DFT results

* Na2CaSnCl6 [R3]: B3LYP+SOC lowest Γ-point phonon frequency excluding acoustic modes (imaginary reported as negative) 71.20 1/cm
* KLi2F3 [Immm]: DFT-PBEsol lowest Γ-point phonon frequency excluding acoustic modes (imaginary reported as negative) 125.9 1/cm